DFT results

Task: estimate the r2SCAN+D3(BJ)-ATM result for Sc_Ca in Ca2Ti3O8 (space group No. 12) (sublattice concentration 1/8).
Answer: computed widest gap in the density of states around EF 3.175 eV and computed energy gap between occupied and unoccupied states 0.000 eV